{"formula": "near-interface V_O in a SiO2/Si3N4 stack", "case": "site in the amorphous Si3N4 film, 0.2 Å off interface 1, CN = 2 (Si)", "xc": "DFT-r2SCAN", "remark": "one site in one model; one charge is only metastable; the defect moves or rebonds away from this site; the same calculation in HSE06 missed its lab check", "thermodynamic charge-state transition energy (+1/0) measured from the valence band top of amorphous Si3N4 [eV]": -1.31}